Computed values

r2SCAN+rVV10 predicts that C4H6FKN2O6S in P-1 has a m_e* of 15.00 mₑ.